First-principles data

Crystal	Symmetry	Case	Functional	Remark	Result
Ta7Fe6	R-3m, rhombohedral	+1.6% biaxial strain parallel to (0001), zero out-of-plane strain	PBEsol	doubtful	strain-induced change in total energy 12.25 meV atom⁻¹
ZnSnF6	Pm, monoclinic	-3% isotropic strain within the (100) plane	r2SCAN+rVV10	-	strain-induced change in total energy 9.903 meV atom⁻¹; half-trace of the in-plane stress tensor (compression negative) -3.947 GPa
In10GaSn	C2, monoclinic	-1.2% isotropic strain within the (001) plane	PBE	doubtful	strain-induced change in total energy 1.418 meV atom⁻¹
YSc4N5	Immm, orthorhombic	-1.6% isotropic strain within the (001) plane	PBEsol	-	strain-induced change in total energy 9.124 meV atom⁻¹; half-trace of the in-plane stress tensor (compression negative) -7.674 GPa
WSe2	-	two-dimensional crystal, +1% equibiaxial in-plane strain	PBE	-	strain-induced change in total energy 2.756 meV atom⁻¹; mean normal membrane stress (tension positive) 1.363 N/m
LaYTa2O8	P2, monoclinic	+2.4% biaxial strain parallel to (001), zero out-of-plane strain	SevenNet-l3i5 (machine-learned potential)	-	strain-induced change in total energy 11.72 meV atom⁻¹; half-trace of the in-plane stress tensor (compression negative) 5.514 GPa
Sb2Te3	-	two-dimensional crystal, +1% equibiaxial in-plane strain	r²SCAN	-	strain-induced change in total energy 1.622 meV atom⁻¹; mean normal membrane stress (tension positive) 0.799 N/m
Ta2MoCo9	R-3m	-0.8% uniaxial strain along [0001]	EAM (force field)	-	strain-induced change in total energy 0.641 meV atom⁻¹; uniaxial stress (tension positive) -2.077 GPa